Computed values

- amorphous SiO2 with 4.1 OH per nm², gain peak (mostly the O-H stretch of weakly hydrogen-bonded OH bonded to Si) in the infrared difference spectrum (after less before, reacting groups only, field normal to the surface, 20 cm-1 line width) of the step O-H* + SiCl4 → O-SiCl3* + HCl, 1.5 nm² cell: r2SCAN+rVV10 (remark: not checked against measurements; one small patch, and a learned potential made the glass; the product may have lower forms) IR intensity gained per cell (single-line equivalent at equal height) 10 km/mol
- otherwise H-covered Si(001)-2×1, gain peak (mostly the Si-H stretch of SiH bonded to Ge and two Si) in the infrared difference spectrum (after less before, reacting groups only, field normal to the surface, 20 cm-1 line width) of the step Cl* + H* → HCl(g) (with one atom from each of two neighbouring top atoms that aren't dimerised (SiH-Cl and GeH-H); each site atom also has an outer H), 2.4 nm² cell: r2SCAN+rVV10 (remark: not checked against measurements; this method's intensities are noisy on Si and Ge, and weak ones by twofold or more; the product may have lower forms) IR intensity gained per cell (single-line equivalent at equal height) 14 km/mol